First-principles data

| Formula | Symmetry | System | Theory | Result |
|---|---|---|---|---|
| RhBa3NaO6 | R-3c | - | r²SCAN | barium 5d density of states at the Fermi energy per eV per barium atom 0.027; rhodium 4d density of states at the Fermi energy per eV per rhodium atom 0.64; oxygen 2p density of states at the Fermi energy per eV per oxygen atom 0.10 |
| SrNb4O8 | Cm | - | r²SCAN | strontium 4d density of states at the Fermi energy per eV per strontium atom 0.063; niobium 4d density of states at the Fermi energy per eV per niobium atom 0.40; oxygen 2p density of states at the Fermi energy per eV per oxygen atom 0.043 |
| Ba4PCl5 | Immm | - | r²SCAN+rVV10 | energy offset between the first and second valence bands 0.13 eV |
| Ti6P2N | C2/m | - | r²SCAN | plasma energy 2.84 eV; root-mean-square Fermi velocity 2.47 ×10⁵ m/s; electrical resistivity times electron MFP 16.0 ×10⁻¹⁶ Ω m²; smallest intraband plasma frequency 1.82 eV; maximum plasma frequency 3.50 eV; resistivity × MFP along the best axis 10.6 ×10⁻¹⁶ Ω m² |
| AlMg2B6 | Pbam | - | r²SCAN | CIELAB lightness 81; CIELAB a* (+ red, − green) -8; CIELAB b* 27; CIELAB chroma C* 29 |
| RuZrSi | Pnma | Ru-99 Moessbauer spectrometry | r²SCAN | isomer shift at Ru nuclei with respect to a metallic Ru absorber -0.19 mm/s; quadrupole coupling eQV_zz at the Ru site 0.41 mm/s; Ru-site V_zz 5.25 ×10²¹ V/m²; Ru quadrupolar asymmetry parameter η_Q 0.70 |
| Ba2As3 | P21/c | - | r²SCAN+rVV10 | electron effective mass m_n* (density of states) 1.3 m_e; effective density of states in the conduction band at 300 K 3.7e+19 cm^-3; CB1–CB2 separation 0.10 eV; hole effective mass 1.5 m_e; m*_DOS,h 2.0 m_e; effective density of states for holes at T = 300 K 7.4e+19 cm^-3 |
| RhCoTa4 | P4/mcc | - | r²SCAN | formation energy -0.26 eV/atom |